Computed values

Crystal & Symmetry & Method & Result & experiment \\
\hline
FeSnN2 & Pna21 & DFT-r2SCAN & D$_{calc}$ 6.20 g/cm^3; energy above the convex hull of competing phases 223 meV atom⁻¹; cohesive energy per atom 4.23 eV per atom; electronic DOS g(E$_F$) 0.28 per eV per atom & - \\
MgSb$_2$SiTe$_6$ & No. 147 & r2SCAN+rVV10 & D$_{calc}$ 5.53 g/cm^3; energy above the convex hull of competing phases 35 meV atom⁻¹; cohesive energy per atom 3.00 eV per atom & - \\
V$_3$Sb$_2$ & No. 12 & r2SCAN+rVV10 & D$_{calc}$ 7.20 g/cm^3; cohesive energy per atom 4.32 eV per atom; electronic DOS g(E$_F$) 0.501 per eV per atom & V3Sb2 (Fe3Sn2 type, R-3m): density 7.27 g/cm³ (X-ray density, X-ray diffraction) \\
CoTi$_2$Zr & No. 62 & DFT-r2SCAN & D$_{calc}$ 6.02 g/cm^3; energy above the convex hull of competing phases 92 meV atom⁻¹; cohesive energy per atom 5.06 eV per atom; electronic DOS g(E$_F$) 1.44 per eV per atom & - \\
W$_2$SiO$_6$ & No. 8 & DFT-r2SCAN & D$_{calc}$ 7.39 g/cm^3; energy above the convex hull of competing phases 56 meV atom⁻¹; cohesive energy per atom 6.54 eV per atom & - \\
NbHfBa$_2$Te$_6$ & No. 4 & DFT-r2SCAN & D$_{calc}$ 6.16 g/cm^3; energy above the convex hull of competing phases 53 meV atom⁻¹; cohesive energy per atom 4.31 eV per atom & - \\
MoGa$_2$Se$_6$ & No. 194 & r2SCAN+rVV10 & D$_{calc}$ 5.62 g/cm^3; energy above the convex hull of competing phases 208 meV atom⁻¹; cohesive energy per atom 3.57 eV per atom; electronic DOS g(E$_F$) 0.25 per eV per atom & - \\
Mn$_3$Ta$_2$Ge & No. 164 & DFT-r2SCAN & D$_{calc}$ 12.41 g/cm^3; energy above the convex hull of competing phases 132 meV atom⁻¹; cohesive energy per atom 5.00 eV per atom; electronic DOS g(E$_F$) 0.53 per eV per atom & - \\
NiW$_2$Ti & No. 129 & DFT-r2SCAN & D$_{calc}$ 13.52 g/cm^3; energy above the convex hull of competing phases 60 meV atom⁻¹; cohesive energy per atom 6.48 eV per atom; electronic DOS g(E$_F$) 0.70 per eV per atom & - \\
Si$_2$Bi$_2$Se & No. 10 & r2SCAN+rVV10 & D$_{calc}$ 6.36 g/cm^3; cohesive energy per atom 3.55 eV per atom; electronic DOS g(E$_F$) 0.107 per eV per atom & - \\
Zn$_2$RuRe$_2$P$_3$ & No. 156 & r2SCAN+rVV10 & D$_{calc}$ 9.80 g/cm^3; energy above the convex hull of competing phases 236 meV atom⁻¹; cohesive energy per atom 4.75 eV per atom; electronic DOS g(E$_F$) 0.33 per eV per atom & - \\
TiGaO$_3$ & No. 162 & r2SCAN+U & D$_{calc}$ 4.10 g/cm^3; energy above the convex hull of competing phases 37 meV atom⁻¹ & - \\
AlB & C2/m & DFT-r2SCAN & D$_{calc}$ 2.85 g/cm^3; energy above the convex hull of competing phases 32 meV atom⁻¹; cohesive energy per atom 4.91 eV per atom; electronic DOS g(E$_F$) 0.19 per eV per atom & - \\
TaO$_5$N & No. 64 & r2SCAN+rVV10 & D$_{calc}$ 5.18 g/cm^3; energy above the convex hull of competing phases 26 meV atom⁻¹; cohesive energy per atom 5.56 eV per atom & - \\
Mn2ZrO6 & P42/mnm & DFT-r2SCAN & D$_{calc}$ 5.29 g/cm^3; energy above the convex hull of competing phases 93 meV atom⁻¹; cohesive energy per atom 5.74 eV per atom & - \\
NiKSb & No. 63 & DFT-r2SCAN & D$_{calc}$ 4.62 g/cm^3; energy above the convex hull of competing phases 154 meV atom⁻¹; cohesive energy per atom 2.92 eV per atom; electronic DOS g(E$_F$) 0.33 per eV per atom & - \\